## layered hexagonal (held flat) AlN with In on 25% of the cation sites, with the dopants filling adjacent basal planes in turn, stress-free, Al36In12N48 cell
r2SCAN+rVV10 results
effective coordination number of In: 3.8
mean bond length of In: 2.026 Å
effective coordination number of Al: 4.6
mean bond length of Al: 1.998 Å
effective coordination number of N: 4.4
mean bond length of N: 2.005 Å

## an isolated pair of neutral Cr and Zn atoms, lowest electronic state found, head-on collision, by centre-of-mass energy
scalar-relativistic Hartree-Fock results
remark: not checked against measurements
distance of closest approach (at 1 eV): 2.267 Å
distance of closest approach (at 3 eV): 1.936 Å
distance of closest approach (at 10 eV): 1.579 Å
distance of closest approach (at 30 eV): 1.283 Å
distance of closest approach (at 100 eV): 0.985 Å
distance of closest approach (at 300 eV): 0.736 Å

## rhombohedral BaTiO3 (space group R3m), Ga on Ti's site
hybrid DFT (HSE06) results
remark: the host's gap is unsure; not checked against measurements
transition level above valence band (+1/-1): 0.69 eV
transition level below conduction band (+1/-1): 3.60 eV

## W(110) (clean surface), iodoethane adsorbed, 1.13 nm² of surface per supercell
r2SCAN+rVV10 results
shortest distance from the molecule's I to the surface's W: 2.81 Å
elongation of the molecule's most stretched C-I bond on adsorption: 4 %
net Bader charge of the adsorbed molecule: -0.06 e